Within r2SCAN, an In atom (bonded to 5 O; to 6 O without the defect; 3.60 Å from the defect) at an O vacancy (charge +2; the missing O was bonded to 2 In and 2 Zn; nearest metals Zn at 2.2 Å, In at 2.4 Å, In at 2.4 Å, Ga at 3.0 Å and Zn at 3.5 Å) in InGaZnO4 with an amorphous structure (remark: not checked against measurements; a learned potential made the glass; includes a lasting rearrangement of the glass; without the cell's charged background, about 0.2 eV higher per unit of positive charge; with the core hole its sign may differ) is found to have an initial-state In 1s binding-energy shift (relative to its element's mean in the defect-free film) of 0.19 eV and an initial-state In 1s binding-energy shift (relative to the same atom without the defect) of 0.06 eV.